{"compound": "N_O in a stack of (010)-oriented m-HfO2 between (001)-oriented TiN electrodes with an O excess of 3.7 nm⁻²", "system": "in m-HfO2, 4.3 Å from the outermost atomic plane of the electrode at interface 1, coordinated by 3 Hf, 9.4×10¹³ cm⁻²", "method": "hybrid DFT (HSE06)", "remark": "one site in one model; not checked against measurements", "formation energy at the Fermi energy of the electrode, using N2 and O2 molecules as chemical potential references [eV]": 3.54}
{"compound": "Ta site occupied by Si in a stack of amorphous Ta2O5 between two TiN(001) contacts with an extra 5.2 O per nm²", "system": "d = 2.7 Å from the electrode's outermost plane, interface 1, 1 N + 6 O coordination, 8.6×10¹³ cm^-2", "method": "hybrid DFT (HSE06)", "remark": "one site in one model; a hybrid's energy for a metal is a doubtful reference; not checked against measurements", "formation energy at the electrode's Fermi level (against Si and bcc Ta) [eV]": 1.70}
{"compound": "interstitial fluorine in a stack of a-HfO2 and a-SiO2 between (001)-oriented TiN electrodes, enriched by 1.7 O atoms per nm²", "system": "2.0 Å from the electrode's outer plane at interface 2 (with the amorphous SiO2), 8.6×10¹³ per cm²", "method": "DFT (PBEsol)", "remark": "one site in one model; not checked against measurements", "formation energy with the electron reservoir at the electrode Fermi level and F2 molecules as the atomic reservoir [eV]": -3.75}
{"compound": "Mg_Hf in the Ru(0001)/a-HfO2/Ru(0001) stack", "system": "d = 2.9 Å from the electrode's outermost plane, interface 1, 5 O + 3 Ru coordination, 10.5×10¹³ cm^-2", "method": "hybrid DFT (HSE06)", "remark": "one site in one model; includes a wider rearrangement of the stack; run without spin; a hybrid's energy for a metal is a doubtful reference; not checked against measurements", "formation enthalpy at the electrode's Fermi level, hcp magnesium and hcp hafnium references [eV]": 2.21}